{"compound": "Cu (111), bare", "system": "reaction HfCp(NMe2)3 → Hf(C5H5)(NMe2)2* + NMe2* (HfCp(NMe2)3 = (cyclopentadienyl)tris(dimethylamido)hafnium) at a full inhibitor layer of methanesulfonic acid (bound by MeSO3H → CH3SO3* + ½ H2; 5.4 per nm²), less one molecule per cell,, cell footprint 1.48 nm², gas pressure set to 10 Pa", "method": "transition-state theory on rev-vdW-DF2//r2SCAN+rVV10", "remark": "not checked against measurements; an unconfirmed saddle; the inhibitors move aside, over an unknown barrier; the product can fall back, so it assumes a further step that takes 1 s; the reference layer relaxed to a lower form; with estimated vibrations", "log10 of the net rate per site in s⁻¹ at 150 °C, ignoring competing reactions": -28.1, "log10 of the net rate per site in s⁻¹ at 250 °C, ignoring competing reactions": -26.0, "log10 of the net rate per site in s⁻¹ at 350 °C, ignoring competing reactions": -24.6}
{"compound": "amorphous Al2O3 with 7.2 OH per nm²", "system": "reaction C2H5S* → C2H4 + S* + H* at a full inhibitor layer of ethanethiol (bound by EtSH + OH* → C2H5S* + H2O; 4.5 per nm²), 1.11 nm² cell", "method": "transition-state theory on r2SCAN+rVV10", "remark": "this method missed its lab check on layers' densities and losses; one patch of a glass that a learned potential made; the slab has a lower form; with estimated vibrations", "log10 of the net rate per site in s⁻¹ at 150 °C, ignoring competing reactions": -13.7, "log10 of the net rate per site in s⁻¹ at 250 °C, ignoring competing reactions": -8.5, "log10 of the net rate per site in s⁻¹ at 350 °C, ignoring competing reactions": -5.0, "log10 of the net rate per site in s⁻¹ at 450 °C, ignoring competing reactions": -2.4}
{"compound": "bare TiN(100) slab", "system": "reaction Ru(EtCp)2 → C14H17Ru* + H* (by C-H scission, on the surface's metal atoms; Ru(EtCp)2 = bis(ethylcyclopentadienyl)ruthenium) at a full inhibitor layer of acetic acid (bound by AcOH → C2H3O2* + ½ H2; 5.6 per nm²), less one molecule per cell,, cell footprint 1.78 nm², gas pressure set to 10 Pa", "method": "transition-state theory on r2SCAN+rVV10", "remark": "not checked against measurements; assumes that the H is carried off; its electronic state is in doubt; no saddle was found; other bonds change too; the products lie above the transition state; with estimated vibrations", "log10 of the net rate per site in s⁻¹ at 150 °C, ignoring competing reactions": -5.3, "log10 of the net rate per site in s⁻¹ at 250 °C, ignoring competing reactions": -3.9, "log10 of the net rate per site in s⁻¹ at 350 °C, ignoring competing reactions": -3.4}
{"compound": "β-Si3N4(0001) surface terminated with 6.0 OH nm⁻² and 6.0 NH nm⁻²", "system": "reaction O-H* + Mo(C6H6)2 → O-Mo(C6H6)(C6H6·H)*, cell footprint 1.50 nm², gas pressure set to 10 Pa", "method": "transition-state theory on rev-vdW-DF2//r2SCAN+rVV10", "remark": "this method missed its lab check on sticking probabilities; a lower path may exist; a structure isn't fully relaxed; the product can fall back, so it assumes a further step that takes 1 s; the slab has a lower form", "log10 of the net rate per site in s⁻¹ at 150 °C, ignoring competing reactions": -13.6, "log10 of the net rate per site in s⁻¹ at 250 °C, ignoring competing reactions": -13.6, "log10 of the net rate per site in s⁻¹ at 350 °C, ignoring competing reactions": -13.6, "log10 of the net rate per site in s⁻¹ at 450 °C, ignoring competing reactions": -13.6}